Calculated properties

At the PBEsol+SOC level, MnMoP2 [No. 194] shows a net spin moment of 0.36 μB per atom.
According to OFR2, Sb2AsTe2 [No. 12] has an electronic density of states near the Fermi level (within about 0.2 eV) of 0.174 states/eV per atom.
According to PBEsol, Cs2RbIrO6 [No. 225] has a B0 of 38 GPa.
At the RPA@PBEsol level, TaMnIrNi [No. 47] (remark: doubtful: it includes the strain energy of another functional's geometry) shows a ΔHf of -0.37 eV atom⁻¹.
At the PBEsol level, Zn3CdGa2N2O4 [No. 1] (-0.75% uniaxial strain along [100]) shows an average electron effective mass of 0.12 m_e.
At the PET-OMat-S (machine-learned potential) level, CaAu4In2 [No. 139] (-2% biaxial strain in the (100) plane) shows an average volume per atom of 21.0 Å³ per atom.
According to PBEsol, ZrSe2 [No. 29] has a mass per unit volume of 6.134 g/cc, an average nearest-neighbor distance of 2.634 Å, an a-axis lattice constant of 6.674 Å, a lattice parameter b of 6.335 Å, a lattice parameter c of 6.381 Å and an average Se-site bond length (first coordination sphere) of 2.736 Å. Measurements on ZrSe2 (P-3m1) find a density of 5.47 g/cm³.
At the MACE-MPA-0 (machine-learned potential) level, Fe5Co2 [No. 12] (+3% uniaxial strain along [010]) shows an average volume per atom of 11.8 Å³ per atom.